Simulation summary

Task: estimate the CHGNet 0.3.0 (machine-learned potential) result for Li2Ta2SeTe3 (P3m1) (pressurized to 4 GPa).
Answer: volume 20.2 Å³/atom

Task: estimate the DFT (PBEsol) result for caesium silver bismuth bromide (Cs2AgBiBr6) (Fm-3m) (pressurized to 4.5 GPa).
Answer: volume 31.0 Å³/atom

Q: What does DFT (PBEsol) give for manganese aluminum (MnAl) (Pm-3m) ((110) plane strained biaxially by -0.5%)?
A: The net magnetic moment is 0.93 μB/atom.

Task: estimate the DFT (PBEsol) result for HfTiNi4Si4 (Cmmm).
Answer: density of states within about 0.2 eV of the Fermi level 0.710 states/eV per atom